Crystal  Symmetry  System  Method  Remark  Result
WSe2 (tungsten selenide)  P-6m2  -  HSE06 + spin-orbit coupling  -  Seebeck coefficient α at 600 K without doping -132 μV K⁻¹
Y4Al2O9 (yttrium aluminum oxide)  P21/c  O self-interstitial, Δμ at the growth limit of lowest defect ΔH_f  r2SCAN with HSE06 band edges  further charges may be stable  formation energy at the VBM for charge state +2 0.13 eV; formation energy at the VBM for charge state +1 0.59 eV